DFT results

| formula | space group | system | theory | remark | result | experimental value |
|---|---|---|---|---|---|---|
| WS2 | - | neutral v_W center in a sheet, 36-site supercell, μ_S at the S-rich limit | GGA-PBEsol | - | defect formation enthalpy ΔHf 4.34 eV | - |
| ordered InGa0.5Al0.5O3 | R3 | - | GGA-PBE | - | mean atomic volume 11.0 Å³ per atom | - |
| ordered InSe0.5S0.5 | - | Br_Se center in a sheet, 1-in-9 replacement | r²SCAN+D3(BJ) | doubtful | total magnetization of the cell 0.500 Bohr magnetons; maximum site-projected spin moment 0.014 Bohr magnetons | - |
| L11 NiCu | R-3m | - | GGA-PBEsol | - | unit-cell parameter a 2.470 Å; c-axis length 12.19 Å; theoretical density 9.453 g/cm³; average nearest-neighbor distance 2.470 Å; separation of the closest pair of atoms 2.470 Å | - |
| B2 PdCu (110) surface | - | 6.3 Å thick film | MEAM (force field) | - | surface energy 1.52 J/m² | - |
| ordered Sb2S1.5Se0.5Te | Pm | 2D form, layer number N = 1 | LDA | doubtful: it includes the strain energy of another functional's geometry | formation energy per atom -0.15 eV atom⁻¹ | - |
| ordered In0.5Ga0.5P0.5As0.5 | P1 | neutral As_In center (next to 3 As and 1 P), pure-element reservoirs, 24-atom supercell | GGA-PBE | doubtful | defect formation enthalpy ΔHf 1.45 eV | - |
| Hf2AgCd | P4mm | neutral Ag_Hf center (next to 4 Ag and 8 Hf), -1.5% biaxial (001) strain, 32-atom supercell, elemental reference states | GGA-PBE | - | defect formation enthalpy ΔHf 0.83 eV | - |
| RbZnH3 | Pm-3m | - | GGA-PBEsol | - | unit-cell parameter a 3.894 Å; theoretical density 4.329 g/cm³; average nearest-neighbor distance 2.108 Å; mean Zn–neighbor distance (6 nearest neighbors) 1.947 Å | - |
| ordered Sn0.5Ge0.25Si0.25O2 | C2 | - | GGA-PBEsol | - | polycrystalline shear modulus in the Voigt-Reuss-Hill approximation 13.48 GPa; isotropic Young's modulus in the Voigt–Reuss–Hill (VRH) scheme 27.16 GPa; polycrystalline longitudinal elastic wave velocity vl 2.602 km s⁻¹; polycrystalline shear wave velocity 1.833 km s⁻¹; Debye temperature ΘD from the average sound velocity 234.6 K | - |
| Fe3Ni2 | Immm | (001) surface, 13.3 Å film | vdW-DF-cx | - | electronic density of states near the Fermi level (within about 0.2 eV) 0.936 states/eV per atom; spin polarization near EF -57.73 %; maximum site-projected spin moment 2.614 Bohr magnetons | - |
| InGaNSb | R3m | - | PET-OMat-S (machine-learned potential) | - | compression modulus 59 GPa | - |
| BaN2 | C2/c | - | GGA-PBEsol | - | electronic density of states near the Fermi level (within about 0.4 eV) 0.493 states/eV per atom | - |
| BiSbTe3 | R3m | 2D form, 2 ML | HSE06@PBE | doubtful | ionization potential (IP) 4.81 eV | - |
| AlInGaPSb2 | C2221 | (110) surface, 17.2 Å film | LDA | doubtful: it includes the strain energy of another functional's geometry | surface energy 0.75 J/m² | - |
| θ-Al2O3 | C2/m | (100) surface, 17.3 Å film | rigid-ion Morse (force field) | - | surface energy 1.73 J/m² | Al2O3 (phase not stated): mean surface energy 0.905 J/m² (face) |
| Th2Al | - | thin (101)-oriented layer, about 9 Å thick, with gallium in place of the outermost aluminum | r²SCAN | - | work function φ 3.12 eV | - |
| NaBiSSe | R3m | (11-20) surface, 6.2 Å film | GGA-PBE | - | surface energy 0.54 J/m² | - |
| Zr2WTiSe8 | C2/m | 2D form, 2 ML | rev-vdW-DF2 | - | work function φ 5.29 eV | - |
| BiTeCl | P63mc | 2D form, 2 ML | PBE+D3(BJ) | - | average nearest-neighbor distance 2.970 Å; vertical height h between the lowest and highest atoms 9.698 Å; mean interlayer distance 6.297 Å | - |
| cubic BaSi2 | - | - | PET-MAD-S 1.6 (machine-learned potential) | - | formation energy per atom -0.44 eV atom⁻¹ | BaSi2 (Pnma): formation enthalpy -36.6 kcal/mol (298 K) |
| α-Fe (110) surface | - | 8.0 Å thick film | GGA-PBE | - | total magnetic moment per atom 2.54 μB per atom | - |
| Ga3BP4 | R3m | - | GGA-PBE | - | compression modulus 87 GPa | - |
| InBiSb6Te12 | Pm | - | PET-OMat-S+D3(BJ) (machine-learned potential) | - | polycrystalline shear modulus in the Voigt-Reuss-Hill approximation 15.58 GPa; isotropic Young's modulus in the Voigt–Reuss–Hill (VRH) scheme 40.14 GPa; maximum zone-centre phonon frequency ω_max of the modelled cell 166.8 cm-1; νH 0.288 | - |